Calculated properties

Task: estimate the HSE06 on r2SCAN+rVV10 geometries result for a parallel bilayer of Bi2Se3 on InSe in AbbA CaBcA stacking (bottom-up stacking notation, uppercase anions, strained into a commensurate 1×1 cell) (remark: not checked against measurements).
Answer: VB maximum position w.r.t. the vacuum above the slab (at 0.12 of the Γ→K segment) -6.011 eV, projected weight of the highest-energy valence band state on layer 1 from the bottom 51 %, projected weight of the highest-energy valence band state on layer 2 from the bottom 49 %, EC(Γ) − E_vac,top -4.742 eV, CBM weight on layer 1 from the bottom 8 % and CBM weight on layer 2 from the bottom 92 %

Task: estimate the transition-state theory on RPBE//r2SCAN+rVV10 result for the reaction O-H* + Cu(dmap)2 → O-Cu(dmap)* + Hdmap (first ligand exchange; dmap = 1-dimethylamino-2-propoxo) on α-cristobalite SiO2(101) with 4.9 single silanols per nm² (1.63 nm² cell) (remark: r2SCAN+rVV10 missed its lab check on barriers; the products lie above the transition state).
Answer: log₁₀ of the first-order rate constant for reaction from the adsorbed state, in s⁻¹, at 100 °C 10.6

Q: What does PBEsol on r2SCAN+rVV10 geometries give for a (100) superlattice of rutile TiO2 and ZrO2 (3 and 1 cation planes in turn, stress-free, space group P2, the ideal rutile cell's axes) (remark: not checked against measurements)?
A: The mean O Born charge Z* parallel to a is -3.02 e, the average Z*bb(O) is -3.03 e and the average Born effective charge of O along the c axis is -3.40 e.

Task: estimate the HSE06 on r2SCAN geometries (VASP) result for S_C at the (0001) double Shockley stacking fault (2SSF) of type (6,2) in silicon carbide (space group P6_3mc) (4H, Zhdanov sequence towards the Si face, q = 0) (remark: not checked against measurements; the charge may not stay on the guest; a lower structure may be missing).
Answer: stacking-fault segregation energy (site closest to the fault plane, bulk h-site reference, negative if favorable) -0.887 eV

Q: What does r²SCAN give for Ge dangling bond with two Ge and one O back bonds near the Ge(001)/GeO2 interface (0.9 Å into the Ge from interface 1, total charge 0, reaction: Ge-H → bare Ge + H in a nearby bond) (remark: one path at one site in one model; not checked against measurements)?
A: The reaction energy, ΔE is 1.25 eV.

Task: estimate the ωB97M-V//r2SCAN+rVV10 with a CCSD(T) cluster correction result for the etch step (*Si)SiF3 + HF(g) → *SiH + SiF4(g) (HF breaking the last Si-Si back bond; once the site has reacted with 2 F2) on Si(111) whose top-layer Si atoms each carry one F (1.15 nm² surface cell) (remark: not checked against measurements; an adsorbed atom starts beneath the surface).
Answer: binding energy of the reactant on the surface before reaction (negative if bound) -0.23 eV, energy of the separated products relative to the separated reactants -2.00 eV, ΔE from separated reactants to adsorbed products, prior to desorption -2.31 eV and reaction energy of the product desorption step 0.30 eV

Q: What does r²SCAN give for an O atom (bonded to 3 In; 3.12 Å from the defect) at interstitial H (charge -1; as a hydroxyl; nearest metals Ga at 2.4 Å, Ga at 2.4 Å, In at 2.6 Å, In at 2.7 Å and In at 2.9 Å) in a-InGaZnO4 obtained at a quenching rate of 3 K ps⁻¹ (remark: such values missed their lab check; a learned potential made the glass; metals trap two of the electrons, and in HSE06 such forms are almost never as stable as charge +1)?
A: The C_Q(¹⁷O) is 4.27 MHz and the quadrupolar asymmetry is 0.26.

Task: estimate the GGA-PBEsol result for amorphous-phase TiN (prepared by the melt-quenching technique) (remark: one sample is partly crystalline; a learned potential made the glass).
Answer: density d 4.80 g/cm³ and volume change from the Fm-3m crystal with as many atoms (uncertain by 0.5 points or more) 14.7 %